Computed values

PBEsol predicts that SrZrSi2 (Amm2) (-0.5% biaxial strain in the (001) plane) has a length of lattice vector a of 3.752 Å, a length of lattice vector b of 4.025 Å, a c-axis lattice parameter of 11.57 Å, a volumetric mass density of 4.468 g/cc, an average nearest-neighbour interatomic distance of 2.660 Å and a shortest bond length from Zr to its first coordination sphere of 2.781 Å.